Within r2SCAN shifted to the HSE06 gap, N3NpSr (space group C2/m, monoclinic) is found to have a RI at 589 nm (vibration direction 12° from a) of 3.18, a refractive index at 589 nm at 22° to the c axis of 3.38 and a refractive index at 589 nm for light polarized along b of 3.42.